Simulation summary

* Na$_{2}$SrCdSb$_{2}$ (Pmc2$_{1}$, orthorhombic), neutral Cd$_{Sr}$, cell size N$_{atoms}$ = 24: DFT (r2SCAN) average displacement of first-nearest-neighbor atoms away from the defect site -0.023 Å, max. displacement of host atoms 0.282 Å
* silicon dioxide (I4/mcm, tetragonal): PBE+D3(BJ) calculated largest spacing between adjacent energy levels near the Fermi level 4.766 eV, calculated gap between the highest occupied and lowest unoccupied levels 4.766 eV; vs expt.: SiO2 (quartz, P3121): band gap = 9.0 eV (approximate)
* Zn$_{2}$SSe (P3m1, trigonal), (11$\bar{2}$0) facet, 3.9 Å slab: DFT (PBE) surface formation energy 0.23 J m-2
* VCoB$_{2}$ (I$\bar{4}$m2, tetragonal), (100) facet, 7.4 Å slab: vdW-DF-cx work function 4.70 eV
* Sr$_{5}$Al$_{9}$ (R$\bar{3}$m, rhombohedral), neutral Vac$_{Sr}$ (18-fold site), cell size N$_{atoms}$ = 28: DFT (PBE) average displacement of first-nearest-neighbor atoms away from the defect site 0.027 Å, max. displacement of host atoms 0.187 Å
* Sn$_{3}$GeO$_{8}$ (Immm, orthorhombic), neutral Vac$_{Sn}$ (site 2 of 2), cell size N$_{atoms}$ = 24: PBE+D3 total magnetic moment per cell 4 μB, maximum spin magnetic moment on a single atom 0.592 μB
* Cs$_{2}$P$_{3}$ (Fmmm, orthorhombic), K$_{Cs}$ (10-fold site), on 1 of 12 sublattice sites: DFT (PBE) (remark: doubtful: it includes the strain energy of another functional's geometry) energy of substitution 0.19 eV
* InScZnO$_{4}$ (R3m, rhombohedral), neutral Vac$_{Zn}$, cell size N$_{atoms}$ = 49: HSE06+D3(BJ) calculated largest spacing between adjacent energy levels near the Fermi level 2.688 eV, calculated gap between the highest occupied and lowest unoccupied levels 0.000 eV, total magnetic moment per cell 2 μB, maximum spin magnetic moment on a single atom 0.386 μB